[DD-PBE0 on HSE06 geometries] Si, V_Si-Sn_Si pair, charge +1, spin 1/2, about C2h symmetry, nucleus: Si with 3 Si at 2.35 to 2.39 Å and 1 Sn at 2.87 Å, with the most spin, mean of 2 alike (remark: sensitive to the k-mesh; the isotropic part lacks core polarization): ²⁹Si isotropic hyperfine coupling constant = -128 MHz, silicon-29 dipolar hyperfine coupling constant (A∥ − A_iso)/2 = -20.2 MHz